Simulation summary

compound; space group; system; method; remark; highest-frequency Γ mode without LO–TO splitting [cm^-1]
Ga4Zn2Ca; I4/mmm; -; PET-MAD-S 1.6 (machine-learned potential); without LO-TO splitting; 313
Cs2BaMnBr6; P-3m1; on the lattice of Cs2SrMnBr6; PET-OMat-S (machine-learned potential); without LO-TO splitting; 177